First-principles data

[rev-vdW-DF2//r2SCAN+rVV10] bare TiC(100) surface, reaction MoO2Cl2 → MoOCl2* + O*, 1.21 nm² cell (remark: not checked against measurements; a structure isn't fully relaxed): reaction energy (from the separated reactants to the adsorbed products) = -2.07 eV
[DD-PBE0 on r2SCAN geometries] Cu atom dissolved interstitially in amorphous AlN, charge +1, Fermi level at mid-gap, mean over cells' lowest sites (remark: not checked against measurements; a learned potential made the glass): solution energy (against a free Cu atom) = -2.41 eV
[scalar-relativistic r2SCAN] an isolated pair of neutral Ne and Se atoms, lowest electronic state found, positive if the Se end is positive: dipole moment (0.45 Å apart) = 0.28 D, dipole moment (0.5 Å apart) = 0.19 D, dipole moment (0.6 Å apart) = -4.16 D, dipole moment (0.7 Å apart) = -4.53 D, dipole moment (0.8 Å apart) = -4.67 D, dipole moment (0.9 Å apart) = -4.73 D
[r2SCAN] B3-type AlN with cation-site occupancies of 12.5% B and 12.5% Y, stress-free, one quasi-random Al36B6Y6N48 cell (remark: not checked against measurements): energy relative to the wurtzite phase = 51.2 meV per formula unit
[HISS + transition-state theory with a kT/h prefactor] an S vacancy near the interface of amorphous SiO2 on monolayer MoS2, 1.5 Å into the monolayer MoS2 from interface 1, total charge 0, reaction: the S vacancy + H2 → 2 H on its cations (remark: one path at one site in one model; a higher saddle may be missing; a lower spin state wasn't relaxed; not checked against measurements): log10 of the zero-point-corrected forward rate per second (at 125 °C) = 5.1, log10 of the zero-point-corrected forward rate per second (at 400 °C) = 8.6, log10 of the zero-point-corrected reverse rate per second (at 125 °C) = 2.2, log10 of the zero-point-corrected reverse rate per second (at 400 °C) = 6.8
[RPBE//rev-vdW-DF2] CN adsorbed on Al/Rh-terminated RhAl(110) (remark: the same calculation in rev-vdW-DF2 missed its lab check): formation energy (against CH4(g), NH3(g) and H2(g)) = 2.75 eV
[rev-vdW-DF2] elementary step CHCCHCHCCH* + * → CHCCHCHCC* + H* on Mo(111): C-H distance in the transition state (breaking bond) = 1.54 Å, magnitude of the transition state's imaginary frequency (rigid slab) = 1010 cm-1, net Bader charge on the adsorbate in the transition state = -2.95 e, zero-point correction to the forward barrier = -0.12 eV
[PBEsol + non-self-consistent spin-orbit coupling on rescaled r2SCAN geometries] Ir (space group Fm-3m), freestanding 1.23-nm-diameter nanowire oriented along the [100] direction, 32 atoms per repeat, 300 K, current along the wire (remark: not checked against measurements): ballistic conductance = 13.1 G₀, ballistic conductance per cross-sectional area = 0.861 ×10¹⁵ S/m², ratio to the bulk's ballistic conductance per area = 0.442, ratio to the bulk's conductivity (at the same constant relaxation time) = 0.148
[LAK on r2SCAN geometries] amorphous In-Ga-Zn oxide (In:Ga:Zn = 10:1:1), O atom (bonded to 3 In; 3.19 Å from the defect) at interstitial H (charge +1; as a hydroxyl; nearest metals In at 2.6 Å, In at 2.6 Å, In at 3.0 Å, In at 3.1 Å and In at 3.2 Å) (remark: such values missed their lab check; a learned potential made the glass; includes a lasting rearrangement of the glass): quadrupole coupling C_Q of ¹⁷O = -3.78 MHz
[HSE06] O-vacancy defect with NH added, near the a-Al2O3/a-In3GaZn2O8 heterointerface, 0.4 Å into the amorphous Al2O3 from interface 1 (remark: one site in one model; a lower structure may be missing; not checked against measurements): passivation reaction energy (negative if exothermic) exchanging atoms with N2 molecules and H2 molecules (Fermi level at mid-gap of amorphous In3GaZn2O8) = 2.99 eV, passivation reaction energy (negative if exothermic) from NH3, releasing H2 (Fermi level at mid-gap of amorphous In3GaZn2O8) = 4.10 eV
[r2SCAN+rVV10] bare (110) face of tungsten, HfCl4 adsorbed on a full inhibitor layer of methanethiol (bound by MeSH → CH3S* + ½ H2; 8.1 per nm²), 1.48 nm² cell: shortest distance from the molecule's Hf to an inhibitor's C = 3.60 Å, height of the precursor's Hf above the undisturbed layer's top heavy atom = 3.5 Å, net Bader charge of the adsorbed molecule = -0.08 e
[HSE06-D3(BJ)//r2SCAN+rVV10] otherwise clean Si(001)-2×1, with one P atom in the nearest like top site that isn't bonded to the site, reaction PH2* → PH* + H* (decomposition of an adsorbed fragment; the group's H moves to a surface Si atom that is two bonds from its site, and its P atom bonds to a surface Si atom that is bonded to its site) at the two atoms of one dimer (Si-PH2 and Si-H), 2.36 nm² cell (remark: not checked against measurements; a bare dimer is flat rather than buckled in some state; its electronic state is in doubt): reaction energy = -0.16 eV
[r2SCAN + transition-state theory with r2SCAN vibrations] ScSi (space group Cmcm), 0.2 at.% excess Si (remark: this method missed its lab check on diffusion in compounds; a lower path may exist): Arrhenius activation energy at 300 °C of the net-transport (not tracer) diffusivity of Sc (along b) = 2.46 eV, log10 of the net-transport (not tracer) diffusivity of Sc in cm²/s at 100 °C (along b) = -37.6, log10 of the net-transport (not tracer) diffusivity of Sc in cm²/s at 300 °C (along b) = -26.1, log10 of the net-transport (not tracer) diffusivity of Sc in cm²/s at 400 °C (along b) = -22.9, prefactor of the net-transport (not tracer) diffusivity of Sc (along b) = 3e-05 cm²/s, activation volume of the net-transport (not tracer) diffusivity of Sc (along b) = 1.28 atomic volumes
[HSE06] nitrided SiO2 on Si0.75Ge0.25(110) strained to Si, Si atom (bonded to 4 Si at 2.31 to 2.42 Å; 0.9 Å into the Si0.75Ge0.25 from the interface) in a stack (remark: one small model of the interface): intrinsic-atomic-orbital (IAO) charge of Si (ground state) = -0.19 e
[r2SCAN] OsSi2 (space group C2/m), r2SCAN structure, axes b < c < a (remark: it has a gap, or nearly one, in some functional, so may be no metal): mean Fermi velocity = 2.59 ×10⁵ m/s
[HSE06+rVV10 on r2SCAN+rVV10 geometries] one Hf atom on free-standing monolayer 1H-MoS2 with a 21.8° tilt boundary of pentagons and heptagons, with Mo-Mo bonds (remark: not checked against measurements; leaving the opening costs more): barrier to pass through the sheet from where it lands = 1.34 eV
[ωB97M-V/SMD//B3LYP-D4 with no outer waters and a literature proton hydration energy] loss of H⁺ from the neutral complex [TaF3(OH)2(H2O)] to give [TaOF3(OH)(H2O)]⁻ in water (remark: this method missed its lab check; the method's mean absolute error on like measurements is 4.1 log units): pKa at 25 °C = -1.9, standard Gibbs energy of reaction at 25 °C = -10.7 kJ/mol
[ωB97M-V//ωB97X-D3(BJ)] PF3⁻ loss from Mo(PF3)5⁻ to form Mo(PF3)4 in the gas phase (remark: not checked against measurements): dissociation energy at 0 K = 4.62 eV
[HSE06 ΔSCF on r2SCAN+rVV10 geometries] amorphous HfO2 surface at a coverage of 6.7 OH per nm², I atom (bonded to C, and to Hf of the surface) of intact adsorbed EtI, coverage 0.84 per nm² (remark: its lab check passed, but had no case like this; one small patch, and a learned potential made the glass): core-level I 3d5/2 binding energy (from the vacuum level of the adsorbate-free surface, calibrated to one measured line) = 625.41 eV
[B3LYP-D4/C-PCM with no outer waters] [Cu(C3H10N2)(H2O)3]²⁺(aq), square pyramidal, doublet, ligand bound by 2 amine N; ligand, in any protonation state: 1,3-diaminopropane (remark: a structure keeps a stray imaginary mode): highest harmonic wavenumber = 3838 cm-1
[LAK ΔSCF on r2SCAN geometries] amorphous In-Ga-Zn oxide (In:Ga:Zn = 1:1:2), O atom (neighbours Zn at 1.94 Å (which has 4 O), Zn at 1.94 Å (4 O), Zn at 2.00 Å (4 O), In at 2.25 Å (5 O)), defect-free, quenched sample 1 (remark: not checked against measurements; a learned potential made the glass): core-level O 1s binding-energy shift (relative to its element's mean in the defect-free film) = -0.29 eV
[r2SCAN+rVV10//rev-vdW-DF2] SiCl3 adsorbate on the CoSi(100) slab with mixed Co–Si termination and a pre-existing O adlayer of 7.7 atoms/nm², 1.17 nm² cell (remark: the same calculation in rev-vdW-DF2 missed its lab check on clean surfaces; the surface itself rearranges; the energy of spin polarization is rev-vdW-DF2's; the layer rearranges into a lower form than its reference; the layer has a lower arrangement that the search missed; the slab's lower magnetic state isn't used): formation energy (against HCl(g), SiH4(g) and H2(g)) = -4.39 eV, change in adsorption energy from the clean surface (positive if weaker) = -0.38 eV
[rev-vdW-DF2//r2SCAN+rVV10] bare (0001) face of cobalt, reaction Ru(EtCp)(NC4H4) → C11H12NRu* + H* (by C-H scission; Ru(EtCp)(NC4H4) = (ethylcyclopentadienyl)(pyrrolyl)ruthenium), 0.84 nm² cell (remark: not checked against measurements): reaction energy (from the separated reactants to the adsorbed products) = -1.91 eV
[r2SCAN+rVV10//rev-vdW-DF2] CoAl(110), Al/Co-terminated: SiC* → C* + Si* (remark: not checked against measurements; the slab's lower magnetic state isn't used): reaction energy (each species adsorbed separately) = -0.71 eV
[DD-r2SCAN] rutile SnO2, Cu_Sn center, in its lowest form at each charge (remark: the supercell may bias an open shell's anisotropy; not checked against measurements): slope of the formation energy with tensile biaxial strain in the (001) plane (charge +1, Fermi level at the valence band top) = 9 meV/%, slope of the formation energy with tensile strain under uniaxial stress along [100] (charge +1, Fermi level at the valence band top) = 2 meV/%
[r2SCAN] Cu (space group Fm-3m), in shear on (001) along [100], other stresses relaxed: strain energy (at 12.2% shear strain) = 38.1 meV/atom
[r2SCAN+rVV10//rev-vdW-DF2] elementary step CH3NH* + * → CH3N* + H* on Ru(10-11) (remark: not checked against measurements): reaction energy (each species adsorbed separately) = -0.88 eV
[r2SCAN] a-In-Ga-O (cation ratio In:Ga = 1:1), Ga atom (bonded to 4 O at 1.78 to 1.92 Å), defect-free, quenched sample 1 (remark: such values missed their lab check; a learned potential made the glass): quadrupole coupling C_Q of ⁷¹Ga = -24.4 MHz, field-gradient asymmetry η = 0.66
[LAK on r2SCAN geometries] amorphous indium gallium zinc oxide with an atomic ratio of In:Ga:Zn = 2:2:1, Zn atom (bonded to 4 O at 1.89 to 2.02 Å), defect-free, quenched sample 4 (remark: such values missed their lab check; a learned potential made the glass): quadrupole coupling C_Q of ⁶⁷Zn = -24.4 MHz
[HSE06 ΔSCF on r2SCAN geometries] beta-Si3N4, H_i-Va_Si associate, charge -3, atom: Si with 4 N at 1.62 to 1.79 Å, 2.9 Å from the defect (remark: such values missed their lab check; the frozen core may make Si's shifts 10 to 20% too large): core-level Si 2p binding-energy shift (relative to the perfect crystal) = -2.38 eV
[HSE06 on r2SCAN geometries] amorphous InGaZnO4 (cooled at 270 K/ps), In atom (bonded to 5 O; 3.83 Å from the defect) at interstitial H (charge -1; as a hydroxyl; nearest metals Ga at 2.4 Å, In at 2.5 Å, Zn at 2.5 Å, In at 2.8 Å and In at 2.8 Å) (remark: such values missed their lab check, which had only other elements; a learned potential made the glass; metals trap two of the electrons, and in HSE06 such forms are almost never as stable as charge +1; includes a lasting rearrangement of the glass): quadrupole coupling C_Q of ¹¹⁵In = 263 MHz
[rev-vdW-DF2] Al(CH3)ClI adsorbed on the Al-terminated Al3Ti(110) surface (remark: some starts fell apart, so it may be short-lived): Al-Cl bond length within the adsorbate = 2.43 Å, Al-I bond length within the adsorbate = 2.92 Å